Calculated properties

With HSE, we obtain for orthorhombic Sr3RaS4 (space group Cmmm, orthorhombic) a computed widest gap near the Fermi level of 3.335 eV and a computed gap between filled and empty levels of 3.335 eV.
With optB86b-vdW, we obtain for the (11-20) face of rhombohedral Al2Ga2BAs5 (space group R3m, rhombohedral) (thickness t = 7.8 Å) (remark: doubtful: it includes the strain energy of another functional's geometry) a surface energy of 0.71 J/m2.